Simulation summary

Mg<sub>Ti</sub> in TiIrCoSi (F-43m, cubic) (12.5% Mg-doped) was studied in vdW-DF2 (remark: not the ground state), where its net spin moment of the cell equals 14 μB and its largest spin moment on one atom equals 1.342 μB.
P<sub>O</sub> (site 1 of 9) in La<sub>4</sub>LuScO<sub>9</sub> (Cm, monoclinic) (on 1 of 18 sublattice sites) was studied in r²SCAN, where its net spin moment of the cell equals 1 μB and its largest spin moment on one atom equals 0.525 μB.